Computed values

PBEsol run on ZnAgCdPt [P4mm] finished: cell volume per atom = 16.3 Å3/atom